{"compound": "Cu2In5O4Cl4", "space_group": "Pmmn", "method": "DFT (r2SCAN)", "smallest principal value of ħω_p [eV]": 0.51, "intermediate-to-maximum principal plasma frequency ratio": 0.98, "flat-surface solar absorptance [%]": 64, "T_vis (daylight, 200 nm thick film) [%]": 2, "localised surface plasmon Q factor (−ε_1/ε_2) for 555 nm light": 0.00, "reflectivity at 555 nm [%]": 18}
{"compound": "Cu2SCl", "space_group": "I-42d", "method": "DFT (r2SCAN)", "smallest principal value of ħω_p [eV]": 2.19, "intermediate-to-maximum principal plasma frequency ratio": 0.65, "flat-surface solar absorptance [%]": 62, "T_vis (daylight, 200 nm thick film) [%]": 7, "localised surface plasmon Q factor (−ε_1/ε_2) for 555 nm light": 0.00, "reflectivity at 555 nm [%]": 16}
{"compound": "NaSc3S4", "space_group": "R-3m", "system": "wavelength: 633, thickness: 10", "method": "DFT (PBEsol)", "smallest principal value of ħω_p [eV]": 1.13, "intermediate-to-maximum principal plasma frequency ratio": 1, "transparency bandwidth above the lowest plasmon energy [eV]": 0.31, "reflectivity at 633 nm [%]": 15, "localised surface plasmon Q factor (−ε_1/ε_2) for 633 nm light": 0.00, "perceptual lightness L*": 42}
{"compound": "Ca3NdTbTe2Se3", "space_group": "R3m", "method": "r²SCAN+rVV10", "smallest principal value of ħω_p [eV]": 0.65, "intermediate-to-maximum principal plasma frequency ratio": 1, "flat-surface solar absorptance [%]": 66, "T_vis (daylight, 10 nm thick film) [%]": 72, "localised surface plasmon Q factor (−ε_1/ε_2) for 633 nm light": 0.00, "reflectivity at 633 nm [%]": 18}
{"compound": "ZnHf2Se4", "space_group": "Fd-3m", "method": "DFT (r2SCAN)", "smallest principal value of ħω_p [eV]": 3.06, "intermediate-to-maximum principal plasma frequency ratio": 1, "flat-surface solar absorptance [%]": 60, "T_vis (daylight, 10 nm thick film) [%]": 82, "localised surface plasmon Q factor (−ε_1/ε_2) for 633 nm light": 0.00, "reflectivity at 633 nm [%]": 10}
{"compound": "ZnB4N4", "space_group": "P-3m1", "method": "r²SCAN+rVV10", "smallest principal value of ħω_p [eV]": 0.04, "intermediate-to-maximum principal plasma frequency ratio": 1, "flat-surface solar absorptance [%]": 67, "T_vis (daylight, 10 nm thick film) [%]": 80, "localised surface plasmon Q factor (−ε_1/ε_2) for 1550 nm light": 5.68, "reflectivity at 1550 nm [%]": 65}
{"compound": "Ti7O8N3", "space_group": "C2/m", "system": "wavelength: 555, thickness: 200", "method": "DFT (PBEsol)", "smallest principal value of ħω_p [eV]": 0.71, "intermediate-to-maximum principal plasma frequency ratio": 0.61, "transparency bandwidth above the lowest plasmon energy [eV]": 0.00, "reflectivity at 555 nm [%]": 17, "localised surface plasmon Q factor (−ε_1/ε_2) for 555 nm light": 0.00, "perceptual lightness L*": 48}
{"compound": "AlTi4Si2N8", "space_group": "R3m", "method": "DFT (r2SCAN)", "smallest principal value of ħω_p [eV]": 0.06, "intermediate-to-maximum principal plasma frequency ratio": 1, "flat-surface solar absorptance [%]": 48, "T_vis (daylight, 200 nm thick film) [%]": 10, "localised surface plasmon Q factor (−ε_1/ε_2) for 555 nm light": 0.00, "reflectivity at 555 nm [%]": 8}